First-principles data

DFT (r2SCAN) gives ordered Ga0.75Al0.25P0.5As0.5 [P3m1] (+2.4% [1-100] uniaxial strain, lateral dimensions fixed) (remark: without LO-TO splitting) a maximum zone-center phonon frequency (no LO-TO splitting) of 410 cm-1.
DFT (r2SCAN) predicts that GeSiN2O [Cc] (remark: without LO-TO splitting) has a maximum zone-center phonon frequency (no LO-TO splitting) of 1009 cm-1.
EAM (force field) gives alpha-PtTi (-1% biaxial strain parallel to (001)) (remark: without LO-TO splitting) a maximum zone-center phonon frequency (no LO-TO splitting) of 268 cm-1.
DFT (r2SCAN) predicts that Sn2Sc6SiTe3 [C2/m] (remark: without LO-TO splitting) has a maximum zone-center phonon frequency (no LO-TO splitting) of 294 cm-1.
SevenNet-l3i5 (machine-learned potential) predicts that GaMn4C [I422] (remark: not the ground state; doubtful: it relaxed to a cell whose proportions differ from the given one's by over 8%; without LO-TO splitting) has a maximum zone-center phonon frequency (no LO-TO splitting) of 388 cm-1.
DFT-PBEsol gives Pt2Sc [I4/mmm] (remark: without LO-TO splitting) a maximum zone-center phonon frequency (no LO-TO splitting) of 219 cm-1.
DFT (r2SCAN) predicts that TlHg2CuTe4 [Cm] (remark: without LO-TO splitting) has a maximum zone-center phonon frequency (no LO-TO splitting) of 154 cm-1.
PET-OMat-S+D3(BJ) (machine-learned potential) gives Co2SbAsS2 [P21] (+1% uniaxial strain along [001]) (remark: without LO-TO splitting) a maximum zone-center phonon frequency (no LO-TO splitting) of 386 cm-1.
DFT-PBEsol gives BaRhCoP2 [I-4m2] (remark: without LO-TO splitting) a maximum zone-center phonon frequency (no LO-TO splitting) of 385 cm-1.
DFT-PBEsol predicts that hafnium germanate (HfGeO4) [Pmmm] (remark: without LO-TO splitting) has a maximum zone-center phonon frequency (no LO-TO splitting) of 885 cm-1.
DFT (r2SCAN) gives CdCu2GeTe4 [I-42m] (at 2 GPa) (remark: without LO-TO splitting) a maximum zone-center phonon frequency (no LO-TO splitting) of 234 cm-1.
DFT (LDA) predicts that cubic perovskite NbBaO3 (remark: without LO-TO splitting) has a maximum zone-center phonon frequency (no LO-TO splitting) of 580 cm-1.
DFT-PBEsol predicts that Mg2LaHgP3 [P63/mmc] (-1.2% uniaxial strain along [11-20]) (remark: doubtful: differences from other cells or methods may come from unequal k-meshes, smearings or other settings; without LO-TO splitting) has a maximum zone-center phonon frequency (no LO-TO splitting) of 362 cm-1.
SevenNet-0 (machine-learned potential) gives In2Al4P5As [P3m1] (remark: without LO-TO splitting) a maximum zone-center phonon frequency (no LO-TO splitting) of 406 cm-1.
PET-OMAD-S (machine-learned potential) gives Bi2S2Se [Immm] (remark: without LO-TO splitting) a maximum zone-center phonon frequency (no LO-TO splitting) of 212 cm-1.
EAM (force field) gives Al7Ag2 [P-31m] (remark: without LO-TO splitting) a maximum zone-center phonon frequency (no LO-TO splitting) of 265 cm-1.